boron phosphide (BP) (F$\bar{4}$3m), As substituting for B at the (111) coherent twin boundary, a rotation twin, charge 0, relative to its site in the bulk
functional: PBEsol on rescaled r2SCAN geometries (VASP)
remark: not checked against measurements
E$_{site}$ (hexagonal stacking, 1.0 Å from the fault midplane toward the anion face): 0.170 eV
site energy ΔE in a cubic stacking environment, 1.6 Å from the centre of the planar defect towards the cation-terminated face: -0.026 eV